Calculations on a C atom (bonded to 3 H and N; 5.7 Å above the adsorbate-free surface's top heavy atom; one of 5 alike) of intact adsorbed HfCp(NMe2)3 on fluorinated monoclinic HfO2(-111), with 18.3 F per nm² (coverage 0.76 per nm²) with HSE06 ΔSCF on r2SCAN+rVV10 geometries (remark: not checked against measurements; the surface is metastable, as it has a lower form; a bond of the surface opens) yield a C 1s core-level shift (CLS) from the C site with 3 H and one N as bonded neighbors in gas-phase Hf(C5H5)(NMe2)3 of 1.61 eV.

Calculations on a C atom (in C4H10AlO; bonded to 3 H and C; one of 2 alike) of the adsorbed product of the step O-H* + AlMe2(OiPr) → O-AlMe(OiPr)* + CH4 on amorphous SiO₂ with 4.1 OH groups/nm² (adsorbed at a surface density of 0.69 × 10¹⁴ per cm²) with PBEsol ΔSCF on r2SCAN+rVV10 geometries (remark: not checked against measurements; one small patch, and a learned potential made the glass; the surface is metastable, as it has a lower form; the product may have lower forms) yield a C 1s binding energy minus that of C bonded to 3 H and one C in gaseous AlMe2(OiPr) of -0.21 eV.

Calculations on a C atom (in C2F3O2; bonded to 3 F and C) of reacted CF3COOH (split into C2F3O2 (on Zr) and H (on O)) on pristine monoclinic ZrO₂(-111) (adsorbed at a surface density of 0.75 × 10¹⁴ per cm²) with HSE06 ΔSCF on r2SCAN+rVV10 geometries (remark: not checked against measurements; other products may be lower) yield a C 1s CLS vs. the C site with 3 F and one C as bonded neighbors in gas-phase CF₃COOH of -1.76 eV.